DFT results

r2SCAN meta-GGA predicts that Sr2ScOsO6 in I4/m has an atomic volume of 13 Å³ per atom.

r²SCAN+U predicts that NiPdPt2O6 in Cmmm has an atomic volume of 11 Å³ per atom.

DFT (PBE) predicts that MgB2H2 in P-3m1 has an atomic volume of 7 Å³ per atom.

r2SCAN meta-GGA predicts that Ba6NiHgSn in Immm (no spin) has an atomic volume of 43 Å³ per atom.

DFT (PBE) gives BaAu2In in Cmcm an atomic volume of 28 Å³ per atom.

DFT (PBEsol) predicts that BaCo2Si2 in I4/mmm has an atomic volume of 18 Å³ per atom.

r²SCAN+U gives Bi2CuTiO6 in P21/c an atomic volume of 12 Å³ per atom.

r²SCAN+rVV10 predicts that Be2(BO3)Br in R32 has an atomic volume of 13 Å³ per atom.

r²SCAN+U predicts that RbRa3Co4O12 in Pmm2 has an atomic volume of 14 Å³ per atom.

r²SCAN+rVV10 predicts that Ti2Be in P4/nmm has an atomic volume of 15 Å³ per atom.

r2SCAN meta-GGA gives CaBeC in P63/mmc an atomic volume of 12 Å³ per atom.

r2SCAN meta-GGA predicts that WMnB2 in I-4m2 has an atomic volume of 9 Å³ per atom.